Calculations on silicon on Mo sites in the tetragonal MoSi2(110) / Ta-terminated WC-type TaN(0001) coincidence interface (4:9 surface-cell coincidence at 0.1° rotation, TaN strained by 2.8% and 2.5%, one antisite atom per 0.71 nm²) with r2SCAN (remark: this method missed its lab check; an idealized interface, with no sites tried inside the TaN; the host has moments that may be an artifact; the conductor would break within itself first) yield a Rice-Wang change in the work of separation per antisite atom (negative if embrittling) (antisite atom on the MoSi2 fracture surface) of -0.45 eV and a change in the work of separation per area (antisite atom on the MoSi2 fracture surface) of -0.10 J/m².

With r2SCAN, we obtain for Co occupying an interfacial Si site in the coincidence-matched Si-terminated CoSi2(111)/Ti(0001) heterostructure (one antisite per 0.86 nm² of interface, 7:12 surface-cell match, rotation angle 10.9°, Ti under -2.2% and -2.2% in-plane strain) (remark: this method missed its lab check; an idealized interface, with no sites tried inside the Ti; the partner has distorted; the host has moments that may be an artifact; the interface was relaxed in a higher electronic state; the conductor would break within itself first) a Rice-Wang change in the work of separation per antisite atom (negative if embrittling) (antisite atom on the Ti fracture surface) of 0.98 eV and a change in the work of separation per area (antisite atom on the Ti fracture surface) of 0.18 J/m².

With PBEsol, we obtain for Cu substituting for Al at the (112)[1-10] symmetric tilt grain boundary in θ-CuAl2 (one antisite atom per 0.83 nm²) (remark: not checked against measurements; the fracture surfaces are metastable) a Rice-Wang change in the work of separation per antisite atom (negative if embrittling) (antisite atom left where the cleavage finds it) of 0.41 eV.

Calculations on Si substituting for Ti at the (131) twin boundary in C54 TiSi2 (one antisite atom per 0.73 nm², with a the shortest axis and c the longest) with PBEsol (remark: not checked against measurements) yield a Rice-Wang change in the work of separation per antisite atom (negative if embrittling) (antisite atom at its most stable site on either fracture surface) of -1.84 eV.

Calculations on NiSi (MnP-type), (011) twin boundary, Si on Ni site (0.66 nm² per antisite atom) with RPBE (remark: not checked against measurements) yield a Rice-Wang change in the work of separation per antisite atom (negative if embrittling) (antisite atom at its most stable site on either fracture surface) of -1.15 eV.

With PBEsol, we obtain for Al substituting for Ni at the coincidence interface of NiAl(110) with Ta-terminated WC-type TaN(0001) (one antisite atom per 1.51 nm², matched at 13:20 surface cells, rotated by 16.1°, TaN strained by 1.5% and -0.6%) (remark: the same calculation in r2SCAN missed its lab check; an idealized interface, with no sites tried inside the TaN; the conductor would break within itself first) a Rice-Wang change in the work of separation per antisite atom (negative if embrittling) (antisite atom on the NiAl fracture surface) of -0.32 eV.

Calculations on Sc substituting for Al at the metastable form of the coincidence interface of Al3Sc(111) with N-terminated wurtzite AlN(000-1) (one antisite atom per 1.16 nm², matched at 4:13 surface cells, rotated by 13.9°, AlN strained by 3.2% and 3.2%) with r2SCAN (remark: this method missed its lab check; an idealized interface, with no sites tried inside the AlN; the clean interface may be only metastable; the fracture surfaces are metastable; a lower, rearranged form isn't counted; the conductor would break within itself first; includes a transfer of charge that parted faces wouldn't have) yield a Rice-Wang change in the work of separation per antisite atom (negative if embrittling) (antisite atom on the AlN fracture surface) of -2.79 eV and a change in the work of separation per area (antisite atom on the AlN fracture surface) of -0.39 J/m².

Calculations on the Al_Sc substitutional defect at the Al3Sc(111)/Ti(0001) coincidence-lattice interface (one antisite per 0.87 nm² of interface, 1:4 surface-cell match, rotation angle 0°, Ti under -1.6% and -1.6% in-plane strain) with RPBE (remark: the same calculation in r2SCAN missed its lab check; an idealized interface, with no sites tried inside the Ti; the conductor would break within itself first) yield a Rice-Wang change in the work of separation per antisite atom (negative if embrittling) (antisite atom on the Ti fracture surface) of 1.45 eV.

Calculations on Si substituting for Co at the coincidence interface of Si-terminated CoSi2(111) with Si-terminated 3C-SiC(111) (one antisite atom per 1.10 nm², matched at 9:13 surface cells, rotated by 13.9°, SiC strained by 1.5% and 1.5%) with r2SCAN (remark: this method missed its lab check; an idealized interface, with no sites tried inside the SiC) yield a Rice-Wang change in the work of separation per antisite atom (negative if embrittling) (antisite atom on the CoSi2 fracture surface) of -1.49 eV and a change in the work of separation per area (antisite atom on the CoSi2 fracture surface) of -0.22 J/m².

Calculations on Ti substituting for Si at the coincidence interface of C54 TiSi2(001) with Ti-terminated TiN(111) (1 antisite per 1.38 nm², 7:19 surface-cell coincidence, twist 4.2°, TiN strain -3.1% and -3.6%, axes set so that a < b < c) with RPBE (remark: the same calculation in r2SCAN missed its lab check; an idealized interface, with no sites tried inside the TiN; a lower, rearranged form isn't counted; the host has moments that may be an artifact; the interface was relaxed in a higher electronic state; the conductor would break within itself first) yield a Rice-Wang change in the work of separation per antisite atom (negative if embrittling) (antisite atom on the TiSi2 fracture surface) of -0.80 eV.

With PBEsol, we obtain for W-site Si at the commensurate tetragonal WSi2(110)/TiN(111) heterointerface, Ti-terminated on the TiN side (4:9 surface-cell coincidence at 0.2° rotation, TiN strained by 1.2% and 0.4%, one antisite atom per 0.71 nm²) (remark: the same calculation in r2SCAN missed its lab check; an idealized interface, with no sites tried inside the TiN; the conductor would break within itself first) a Rice-Wang change in the work of separation per antisite atom (negative if embrittling) (antisite atom on the WSi2 fracture surface) of -0.72 eV.

With PBEsol, we obtain for Ru substituting for Al at the Σ7 (321)[-111] symmetric tilt grain boundary in CsCl-type RuAl (one antisite atom per 1.00 nm²) (remark: not checked against measurements) a Rice-Wang change in the work of separation per antisite atom (negative if embrittling) (antisite atom at its most stable site on either fracture surface) of 0.35 eV.

Calculations on Sc substituting for Al at the coincidence interface of Al3Sc(111) with Si-terminated 3C-SiC(111) (4:13 surface-cell coincidence at 13.9° rotation, SiC strained by 4.1% and 4.1%, one antisite atom per 1.16 nm²) with r2SCAN (remark: this method missed its lab check; an idealized interface, with no sites tried inside the SiC; the conductor would break within itself first; includes a transfer of charge that parted faces wouldn't have) yield a Rice-Wang change in the work of separation per antisite atom (negative if embrittling) (antisite atom on the SiC fracture surface) of 0.80 eV and a change in the work of separation per area (antisite atom on the SiC fracture surface) of 0.11 J/m².

Calculations on Si substituting for Co at the coincidence interface of B20 CoSi(001) with N-terminated TiN(111) (one antisite atom per 1.15 nm², matched at 6:15 surface cells, rotated by 0°, TiN strained by 1.5% and -2.4%) with r2SCAN (remark: this method missed its lab check; an idealized interface, with no sites tried inside the TiN; may not be fully relaxed; the host has moments that may be an artifact; the interface was relaxed in a higher electronic state) yield a Rice-Wang change in the work of separation per antisite atom (negative if embrittling) (antisite atom on the TiN fracture surface) of -0.98 eV and a change in the work of separation per area (antisite atom on the TiN fracture surface) of -0.14 J/m².

Calculations on Al substituting for Cu at the coincidence interface of Al-terminated θ-CuAl2(001) with Ti(0001) (one antisite per 1.08 nm² of interface, 3:15 surface-cell match, rotation angle 15°, Ti under 0.1% and -3.6% in-plane strain) with PBEsol (remark: the same calculation in r2SCAN missed its lab check; an idealized interface, with no sites tried inside the Ti; the partner has distorted; the interface was relaxed in a higher electronic state; the conductor would break within itself first) yield a Rice-Wang change in the work of separation per antisite atom (negative if embrittling) (antisite atom on the CuAl2 fracture surface) of 0.62 eV.

With r2SCAN, we obtain for Mo substituting for Si at the coincidence interface of tetragonal MoSi2(110) with Si-terminated 3C-SiC(111) (4:9 surface-cell coincidence at 0.1° rotation, SiC strained by -2% and -2.3%, one antisite atom per 0.71 nm²) (remark: this method missed its lab check; an idealized interface, with no sites tried inside the SiC; includes a transfer of charge that parted faces wouldn't have) a Rice-Wang change in the work of separation per antisite atom (negative if embrittling) (antisite atom on the SiC fracture surface) of 2.14 eV and a change in the work of separation per area (antisite atom on the SiC fracture surface) of 0.48 J/m².